Crystal & Space group & System & Functional & Remark & Result \\
\hline
ordered Cd0.625Zn0.375Se & No. 156 & neutral Se vacancy defect (site 1 of 8), 48-atom host supercell, chemical potentials taken from the elemental phases & PBEsol & - & formation energy 2.52 eV \\
Y2Pt3ZnGa4 & No. 21 & Au replacing Pt (4-fold site), sublattice concentration 1/9 & r2SCAN & - & substitution energy 0.80 eV \\
TaRuCoGa & No. 216 & - & SevenNet-0 (machine-learned potential) & - & formation energy -0.44 eV per atom \\
ordered Mg0.4Cd0.2Zn0.4Se & No. 119 & - & PET-OMat-S (machine-learned potential) & - & bulk modulus 48 GPa \\
MgVN2(10-10) slab & No. 166 & film 6.7 angstroms in thickness & HISS & doubtful: this k-mesh is coarse for a metal & electron affinity 3.77 eV \\
LaYZn2In2(11-20) slab & No. 164 & film 4.6 angstroms in thickness & vdW-DF3-opt2 & - & density of states within about 0.2 eV of the Fermi level 1.032 states/eV per atom \\
VMo2CrO6 & No. 146 & neutral vanadium vacancy defect, 40-atom host supercell, chemical potentials taken from the elemental phases & r²SCAN-L & doubtful: it includes the strain energy of another functional's geometry & formation energy 2.07 eV \\
Ti5MoMn6 & - & (001) film, about 12 Å thick ({110} on the underlying cubic axes) & PBEsol & - & magnetic moment 0.30 μB per atom \\
GaAlP2 & P2/m & neutral P vacancy (next to 2 Al, 1 Ga and 1 P), 48-atom cell, from the pure elements & PBEsol & - & formation energy 2.30 eV \\
Ag4Sn(101) slab & No. 87 & film 7.1 angstroms in thickness & r²SCAN+D3(BJ)+SOC & - & calculated band gap 0.00 eV \\
Ca4BiTe2Br & I4/mmm & I substituting for Te, 1 in 10 & N12 & doubtful: it includes the strain energy of another functional's geometry & substitution energy 0.74 eV \\
Mg6RhAg(100) slab & No. 139 & film 11.4 angstroms in thickness & r²SCAN+SOC & - & work function 3.98 eV \\
AuCoF6 & - & neutral F vacancy defect (site 2 of 3) in a sheet, periodic cell with 32 atoms & LDA+U & doubtful & ionization energy 7.87 eV \\
TaW2 & No. 139 & Ti replacing W, sublattice concentration 1/18 & r2SCAN & - & lattice constant a 3.198 Å; lattice constant c 9.669 Å; mean distance from the doped site to its 8 nearest neighbours 2.785 Å; change in volume per atom 0.113 % \\
V5MoFe2 & I4/mmm & - & r2SCAN & - & density of states within about 0.4 eV of the Fermi level 0.660 states/eV per atom \\
Au4Al & P213 & (001) surface, 6.9 Å film & r2SCAN & doubtful & density of states within about 0.2 eV of the Fermi level 0.326 states/eV per atom \\
Sc3NiAu2 & No. 123 & Cu replacing Au, sublattice concentration 1/8 & PBEsol & - & density of states within about 0.4 eV of the Fermi level 0.784 states/eV per atom \\
ordered Hf2Zr0.75Ti0.25N & No. 12 & - & r2SCAN & - & density of states within about 0.4 eV of the Fermi level 0.589 states/eV per atom; energy of mixing from Hf2TiN and Hf2ZrN in the Immm structure 16.82 meV/atom \\
FrAt & No. 221 & - & r2SCAN & - & calculated widest gap near the Fermi level 3.168 eV; calculated gap between filled and empty levels 3.168 eV \\
ordered Cd0.5Zn0.5S0.75Se0.25 & No. 160 & Au replacing Cd (site 1 of 4), sublattice concentration 1/12 & r²SCAN+D3(BJ)-ATM & doubtful: the moment doesn't fit the electron count, so bands are partly filled on this k-mesh & net spin moment of the cell 0.556 μB; largest spin moment on one atom 0.106 μB \\
ordered Cd0.5Hg0.5S0.25Se0.75 & No. 38 & - & Stillinger-Weber (force field) & - & shear modulus (Hill average) 26.27 GPa; Young's modulus (Hill average) 68.04 GPa; highest zone-centre vibration of the computed cell 341.9 cm⁻¹; energy of mixing from Cd4SSe3 and Hg4SSe3 in the Amm2 structure 0.189 meV/atom; Poisson's ratio (Hill average) 0.295; longitudinal speed of sound in a polycrystal 3.634 km/s \\
GdCu2Ge2(100) slab & No. 139 & film 6.0 angstroms in thickness & PBEsol & - & density of states within about 0.2 eV of the Fermi level 0.966 states/eV per atom; spin polarisation near the Fermi level -33.23 %; largest spin moment on one atom 7.033 μB \\
HfTaSi & No. 139 & - & vdW-DF-cx & - & volume 17.5 Å³ per atom \\
RbPt2Se3 & R-3m & neutral Se vacancy, 24-atom cell & HSE06 & - & calculated widest gap near the Fermi level 0.348 eV; calculated gap between filled and empty levels 0.348 eV \\
B20 NiSi & - & Pb replacing Ni, 6.25% Pb substitution & HSEsol & - & density of states within about 0.4 eV of the Fermi level 0.224 states/eV per atom \\
Sr2Pt3GaSi4 & No. 21 & Ge replacing Si (site 1 of 3), sublattice concentration 1/12 & PBEsol & - & density of states within about 0.4 eV of the Fermi level 0.373 states/eV per atom \\
Y3Rh2Sn & - & (101) film, thickness ≈ 10 Å, indices referred to the ordered cell, Co substituted for the outermost Rh & HSEsol & - & calculated band gap 0.00 eV \\
ordered Ga0.6Al0.4P0.8Sb0.2(010) slab & No. 8 & film 7.9 angstroms in thickness & HISS & - & calculated smallest direct gap 2.229 eV \\
Y6Ge2SnSe3 & P-1 & P substituting for Ge, 1 in 6 & HSE06 & - & density of states within about 0.4 eV of the Fermi level 0.152 states/eV per atom \\
CsTl3Cd2Ti2O8 & No. 81 & - & r²SCAN50+SOC & - & median energy of the optical transitions 10.21 eV \\
Rb4NiO4 & C2/m & (010) surface, 12.7 Å film & HSE06 & - & magnetic moment 0.22 μB per atom \\
Pd4Ag5 & No. 139 & Cd replacing Ag (next to 6 Ag and 6 Pd), sublattice concentration 1/15 & AM05 & doubtful & density of states within about 0.4 eV of the Fermi level 0.492 states/eV per atom \\